First-principles data

Calculations on YIr₂GaSi (P4/nmm, no. 129) with DFT-r2SCAN yield a states at Fermi level with spin-orbit coupling of 0.53 per eV per atom.
Calculations on ErAgSn (P6₃mc, no. 186) with DFT-r2SCAN yield a field gradient Vzz (Ag) of 0.98 ×10²¹ V/m², a field gradient's asymmetry (Ag) of 0.00, a field gradient Vzz (Sn) of 5.72 ×10²¹ V/m² and a field gradient's asymmetry (Sn) of 0.00.
With r2SCAN shifted to the HSE06 gap+SOC, we obtain for bismuth titanate (C2/m, no. 12) an onset of direct absorption at 1 per μm of 4.00 eV, a computed onset above band gap of 1.05 eV, an onset of direct absorption at 10 per μm of 4.37 eV, a direct absorption at 589 nm of 0.00 per μm and an efficiency of an ideal solar cell 0.5 μm thick by direct absorption of 0.1 %.
With DFT-r2SCAN, we obtain for La2O2Se (P63/mmc) an electrons per atom (filled shells, Se 4p) of 4.7 and a band centre from the valence band top (filled shells, Se 4p) of -1.17 eV.
With r2SCAN+rVV10, we obtain for Rb2CdSbH (P21/m) an electron density of states mass of 0.51 m_e, an effective density of conduction states at 300 K of 9.2e+18 per cm³, a distance to the next conduction band of 0.22 eV, a hole mass of 2.1 m_e, a hole density of states mass of 6.3 m_e and an effective density of valence states at 300 K of 3.9e+20 per cm³.
Calculations on TiVAl₆ (P4/mmm, no. 123) with DFT-r2SCAN yield a mean interband ε2 from 800 to 2500 nm of 35.
With DFT-r2SCAN, we obtain for Sr₂AgSn₃ (Fmmm, no. 69) a mean Bader charge (Sr) of 1.42 e, a mean Bader charge (Ag) of -0.62 e and a mean Bader charge (Sn) of -0.74 e.
With DFT-r2SCAN, we obtain for Mg2PdAu (Fm-3m) a mean Bader charge (Mg) of 1.60 e, a mean Bader charge (Pd) of -1.37 e and a mean Bader charge (Au) of -1.84 e.
Calculations on VRuIrZn (F-43m, no. 216) with DFT-r2SCAN yield an interband ε2 (3 eV) of 36 and an interband ε2 (5 eV) of 9.5.
With DFT-r2SCAN, we obtain for Zr₆RuAs₂ (P-62m, no. 189) an elastic constant (C11) of 213 GPa, an elastic constant (C12) of 91.6 GPa, an elastic constant (C13) of 92.5 GPa, an elastic constant (C33) of 195 GPa and an elastic constant (C44) of 78.2 GPa.
With DFT-r2SCAN, we obtain for V₅Mo₄Ru (P4/mmm, no. 123) a colour CIELAB (L*) of 82, a colour CIELAB (a*) of 0.00, a colour CIELAB (b*) of 1 and a colour CIELAB (C*) of 1.
With r2SCAN+rVV10 shifted to the HSE06 gap, we obtain for potassium antimonide (P6₃/mmc, no. 194) a refractive index at long wavelengths of 2.52, an electronic permittivity of 6.35, a refractive index at 589 nm of 3.48, a birefringence at long wavelengths of 0.147, a birefringence at 589 nm of 0.468 and an onset of direct absorption at 1 per μm of 1.07 eV.
Calculations on Nb₃Rh₄Zn (Pmma, no. 51) with DFT-r2SCAN yield a plasma frequency of 3.17 eV, a rms Fermi velocity of 3.20 ×10⁵ m/s, a resistivity times mean free path of 16.8 ×10⁻¹⁶ Ω m², a lowest plasma frequency of 3.07 eV, a highest plasma frequency of 3.31 eV and a resistivity times mean free path along best axis of 15.9 ×10⁻¹⁶ Ω m².
With DFT-HSE06, we obtain for CsBiCr₂O₈ (P-3, no. 147) a computed band gap of 3.23 eV.
With r2SCAN shifted to the HSE06 gap, we obtain for SrCaMgF6 (P-31c) an onset of direct absorption at 1 per μm of 9.16 eV, a computed onset above band gap of 0.10 eV, an onset of direct absorption at 10 per μm of 9.72 eV, a direct absorption at 589 nm of 0.00 per μm and an efficiency of an ideal solar cell 0.5 μm thick by direct absorption of 0.0 %.
Calculations on NiTa₈C₄S₈ (R-3m, no. 166) with DFT-r2SCAN yield a plasma frequency of 2.92 eV, a rms Fermi velocity of 4.88 ×10⁵ m/s, a resistivity times mean free path of 29.8 ×10⁻¹⁶ Ω m², a lowest plasma frequency of 1.08 eV, a highest plasma frequency of 3.49 eV and a resistivity times mean free path along best axis of 21.1 ×10⁻¹⁶ Ω m².